Calculated properties

We ran DD-RSH-CAM on a Bi dopant on an As site (BiAs) in cubic indium aluminum arsenide (InAl$_{3}$As$_{4}$) (No. 215) (ordered alloy) and found that its only stable charge state is 0.00 e.